DFT results

compound & space group & functional & remark & highest optical phonon frequency at Γ [cm^-1] \\
\hline
AgAlTe$_{2}$ & P3m1 & DFT (PBEsol) & without LO-TO splitting & 288 \\